| Compound | Symmetry | Theory | Cell volume per atom [Å³ per atom] |
|---|---|---|---|
| Sc2CoRuC4 | #115 | HSE06 | 10.7 |
| Ti3Fe2In | #123 | PBEsol | 14.5 |
| WCo2Pt | P4/mmm | PBEsol | 12.5 |
| Sr2SbBr | #141 | PBEsol | 34.8 |